Crystal & Space group & System & Method & Remark & Result \\
\hline
4H-silicon carbide & - & N–H defect pair (N(C)–H(i)), energetically preferred configuration in each charge state & DD-r2SCAN & the pair may not be bound; not checked against measurements & lowest principal value of the elastic dipole (positive if it expands the crystal) (charge +2, Fermi level at the valence band top) -5.8 eV; middle principal value of the elastic dipole (positive if it expands the crystal) (charge +2, Fermi level at the valence band top) -0.7 eV; highest principal value of the elastic dipole (positive if it expands the crystal) (charge +2, Fermi level at the valence band top) 5.8 eV \\
monoclinic hafnium oxide & - & F–La defect pair (F(O)–La(Hf)), energetically preferred configuration in each charge state & r²SCAN & not checked against measurements & lowest principal value of the elastic dipole (positive if it expands the crystal) (charge 0) 13.8 eV; middle principal value of the elastic dipole (positive if it expands the crystal) (charge 0) 21.5 eV; highest principal value of the elastic dipole (positive if it expands the crystal) (charge 0) 23.2 eV \\
alpha-alumina & - & Hf–O defect pair (Hf(Al)–O(i)), energetically preferred configuration in each charge state & DD-r2SCAN & not checked against measurements & lowest principal value of the elastic dipole (positive if it expands the crystal) (charge -1, Fermi level at the valence band top) 19.8 eV; middle principal value of the elastic dipole (positive if it expands the crystal) (charge -1, Fermi level at the valence band top) 34.6 eV; highest principal value of the elastic dipole (positive if it expands the crystal) (charge -1, Fermi level at the valence band top) 40.6 eV \\
m-zirconia & - & Sc–Ta defect pair (Sc(Zr)–Ta(Zr)), energetically preferred configuration in each charge state & HSE06 & the supercell may bias an open shell's anisotropy; not checked against measurements & lowest principal value of the elastic dipole (positive if it expands the crystal) (charge +1, Fermi level at the valence band top) -9.7 eV; middle principal value of the elastic dipole (positive if it expands the crystal) (charge +1, Fermi level at the valence band top) -4.9 eV; highest principal value of the elastic dipole (positive if it expands the crystal) (charge +1, Fermi level at the valence band top) -3.1 eV \\
wurtzite aluminum nitride & P63mc & Ca–O defect pair (Ca(Al)–O(N)), energetically preferred configuration in each charge state & DD-r2SCAN & not checked against measurements & lowest principal value of the elastic dipole (positive if it expands the crystal) (charge +1, Fermi level at the valence band top) 10.6 eV; middle principal value of the elastic dipole (positive if it expands the crystal) (charge +1, Fermi level at the valence band top) 14.1 eV; highest principal value of the elastic dipole (positive if it expands the crystal) (charge +1, Fermi level at the valence band top) 17.2 eV \\